Simulation summary

4H-SiC in P63mc, pair made of a vanadium-for-Si substitution and a P-for-C substitution, 4H polytype, charge +1, spin 1/2, on the quasi-cubic site of C and the quasi-cubic site of Si, about Cs symmetry, nucleus: Si with 4 C at 1.86 to 1.89 Å, 3.22 Å from the atom with the most spin, mean of 2 alike; DFT-HSE06 (remark: the isotropic part lacks core polarization); eigenvalue of A(²⁹Si) closest to zero -7.49 MHz; ²⁹Si hyperfine parameter A_2 (principal values ordered by magnitude) -8.08 MHz; ²⁹Si principal hyperfine coupling constant of largest magnitude -10.4 MHz
hafnon (HfSiO4), Sn_Hf defect, charge +1, spin 1/2, about C1 symmetry, nucleus: Si with 4 O at 1.61 to 1.66 Å, 2.94 Å from the atom with the most spin; DFT-HSE06 (remark: the isotropic part lacks core polarization); eigenvalue of A(²⁹Si) closest to zero 11.3 MHz; ²⁹Si hyperfine parameter A_2 (principal values ordered by magnitude) 12.8 MHz; ²⁹Si principal hyperfine coupling constant of largest magnitude 13.1 MHz